DFT results

the B20 CoSi(001) / 7 atomic planes of Ta-terminated rock-salt TaN(111) / B20 CoSi(001) junction (films in order from the bottom, supercell of 5/12/5 surface cells, strained ≤ 2.7% to match, close-packed rows of each film at 7° then 7° to those of the film below) was studied in PBEsol + Landauer transport (remark: the same calculation in r2SCAN missed its lab check on sharp joins of pure metals; an idealized interface; may not be converged; sensitive to the cell, as the crystal has few channels; its magnetic state is unsure), where its spin-up channel area-specific resistance equals 61.6 fΩ m² and its RA_↓ equals 61.5 fΩ m².
Within optB88-vdW//r2SCAN+rVV10, the reaction Si(OH)(OtBu)3 → Si(OtBu)3* + OH* (Si(OH)(OtBu)3 = tris(tert-butoxy)(hydroxy)silane) on clean Mo(110) (supercell area of 1.12 nm²) (remark: r2SCAN+rVV10 missed its lab check on barriers; crowded by its periodic images; the adsorbed molecule has a nearly broken bond) is found to have an activation barrier relative to the adsorbed state of -0.02 eV.
Within r²SCAN, an O atom (bonded to 1 In and 3 Ga; to 1 In and 2 Ga without the defect; 2.75 Å from the defect) at an O vacancy holding two H (charge 0; as two H on metals; the missing O was bonded to 2 In, 1 Ga and 1 Zn; nearest metals Zn at 2.0 Å, Ga at 2.4 Å, In at 2.5 Å, In at 2.5 Å and Ga at 3.3 Å) in low-density amorphous structure of InGaZnO₄ at 4.75 grams per cubic centimetre (remark: not checked against measurements; a learned potential made the glass; with the core hole its sign may differ) is found to have an initial-state O 1s core-level binding energy shift relative to the O average in the defect-free film of -0.11 eV and an initial-state oxygen 1s core-electron binding energy minus that of the same atom without the defect of -0.18 eV.
Within LDA, orthorhombic Pca2₁ HfO₂ with Ce on 6.25% of cation sites, the dopants ordered in consecutive neighbouring cation planes perpendicular to the polar phase's b axis (stress-free Hf₃₀Ce₂O₆₄ supercell, uniform polarization switching through the Pbcm phase, oxygen passing through the cation planes) (remark: not checked against measurements) is found to have an energy barrier to polarisation reversal, ΔE_b of 167.8 meV per formula unit, an energy difference between the reversed and initial states at fixed dopant positions of -0.1 meV per formula unit and a spontaneous polarization P_s (half the switched charge along c) of 68.6 μC cm⁻².
Within r²SCAN, an O atom (bonded to 3 Ga and 1 Zn; 2.53 Å from the defect) at an O vacancy holding one H (charge +1; as H on metal; the missing O was bonded to 3 Ga; nearest metals Ga at 1.8 Å, Ga at 2.2 Å, Ga at 2.4 Å, Ga at 3.3 Å and Ga at 3.5 Å) in amorphous Ga-Zn oxide (Ga:Zn = 5:1) (remark: such values missed their lab check; a learned potential made the glass) is found to have a ¹⁷O quadrupole coupling C_Q (eQV_zz/h) of 4.26 MHz and a quadrupolar asymmetry parameter η_Q of 0.58.
Within optB88-vdW//rev-vdW-DF2, hfac adsorbed on Ru(0001) (hfac: hexafluoroacetylacetonate) (remark: the same calculation in rev-vdW-DF2 missed its lab check) is found to have a ΔE_form (ref. H₂O(g), CH₄(g), HF(g), H₂(g)) of 7.37 eV.
Within transition-state theory on r2SCAN-D4//PBE0-D3(BJ), the gas-phase reaction SnMe3(O2CH) → SnHMe3 + CO2 (remark: not checked against measurements) is found to have a base-10 logarithm of the high-pressure limiting rate constant (in s⁻¹) at 200 °C of -3.0, a base-10 logarithm of the high-pressure limiting rate constant (in s⁻¹) at 300 °C of -0.2 and a base-10 logarithm of the high-pressure limiting rate constant (in s⁻¹) at 400 °C of 1.8.
Within LC-ωPBE-D3(BJ)/SMD//B3LYP-D4, the aqueous cleavage of the In-O bond of In(OH)2(H2O)-OZn(OH)(H2O)2 (a cluster model of an oxide of In, Ga, Zn or Sn, such as IGZO or ITO) by HF with H3O⁺ (3 extra explicit H2O, [preassociated etchant] = 1 M, via initial coordination of the entering group to the metal) (remark: this method missed its lab check; the metal has fewer neighbors than in many solids, so may react far more easily than its film; the metal may hold too few waters; ωB97M-V's barriers on metals are below measured ones; forms with a further bridge, which can be much lower, were left out) is found to have a Δ‡G at 25 °C (greatest increase from the reactants or any preceding local minimum) of 42.8 kJ/mol and a common logarithm of the transition-state theory (TST) rate per bond per second with 1 molar pre-associated etchant at 25 °C of 5.3.